Formula  Symmetry  Functional  Average volume per atom [Å³ per atom]
HfV3N4  P4/mmm  GFN1-xTB (tight binding)  8.7